Q: What does BLYP give for the (10-11) surface of Co2ZnSn4 (space group R-3m) (7.2 Å film)?
A: The vacuum work function is 3.87 eV.

Q: What does r2SCAN meta-GGA give for a (010)-oriented slab of TiCoNi2Al2 (about 12 Å thick (on the ordered crystal's own axes), with Ge for the outermost Al)?
A: The vacuum work function is 4.78 eV.

Task: estimate the SevenNet-l3i5 (machine-learned potential) result for Co8CuIrAl10 (space group P2/m).
Answer: E_f -0.63 eV/atom

Q: What does HSE12 give for the (100) surface of In4AlN5 (space group I-4m2) (5.1 Å film) (remark: doubtful: the cells may differ in a second way, such as a distortion that only some of them made, so their differences needn't come from the stated change)?
A: The VBM depth below vacuum is 5.76 eV.